Simulation summary

Crystal; System; Functional; Shortest bond from adsorbate N to surface Mo [Å]; Shortest bond from adsorbate Ta to surface O [Å]; Largest change in Ta-N bond length on adsorption [Å]; Largest change in C-N bond length on adsorption [Å]; Largest change in C-H bond length on adsorption [Å]
Ta(NtBu)(NEt2)3 adsorbed on Mo(110), with half a layer of O in threefold hollows (2×1); molecular adsorption, coverage 0.55 nm⁻²; r2SCAN+rVV10; 2.37; 2.29; 0.214; 0.036; 0.021